crystal	space group	system	functional	result
Tb4Zr2N5	P-3m1	dilute O solute	r²SCAN	N-site substitutional solution enthalpy of O -6.77 eV; heat of solution of oxygen on the nitrogen sublattice at the solubility limit 0.15 eV; volume change per O atom substituting for N -1.1 Å³
Hf2Te	P4/nmm	-	r2SCAN+D3	atomic volume 24.3 Å3/atom
Mg₄Nb₂O₉	P3̄c1	-	r2SCAN+rVV10	G 82 GPa; E 210 GPa
CsYAc₂Sb₂Te₂	R3̄m	-	r2SCAN+rVV10	atomic volume 39.3 Å3/atom